DFT results

| Compound | Space group | Functional | Volume [Å³/atom] |
|---|---|---|---|
| Na2PdC2 | P-3m1 | GGA-PBEsol | 18 |